1. BaPt2Cu2 (space group I4/mmm): GGA-PBEsol basal-plane ρλ 28.13 10⁻¹⁶ Ω m², bulk resistivity × MFP, c direction 11.05 10⁻¹⁶ Ω m², Hill-averaged Poisson ratio 0.392, speed of sound (longitudinal, polycrystalline) 3.481 km/s, transverse wave speed c_T in a polycrystalline solid 1.465 km/s, θ_D from elastic constants 184.0 K
2. SrLiCu2 (space group R-3m): MACE-MPA-0 (machine-learned potential) elastic stiffness coefficient c44 11.95 GPa, Hill-averaged Poisson ratio 0.269, speed of sound (longitudinal, polycrystalline) 3.592 km/s, transverse wave speed c_T in a polycrystalline solid 2.020 km/s, θ_D from elastic constants 238.9 K